First-principles data

## Pt10NiPd (Cm)
DFT-HSE06 results
remark: doubtful
net spin moment: 0.30 μB per atom

## Pd5ZnP (P4/mmm), neutral Pd self-interstitial, 28-atom cell, from the pure elements
DFT-HSE06 results
remark: doubtful: it includes the strain energy of another functional's geometry
energy of formation: 2.21 eV

## ZrIrP (Pnma), (1 0 0) slab, 13.0 Å film
optB88-vdW results
near-Fermi-level density of states (DOS, window half-width ≈ 0.2 eV): 0.401 states/eV per atom

## Ca2Bi2O7 (Imma), Ti substituting for Bi (site 2 of 2), 1 in 8
CAM-B3LYP results
calculated energy gap between occupied and unoccupied states: 2.990 eV
M_tot per cell: 1 μB
largest on-site spin moment: 0.253 μB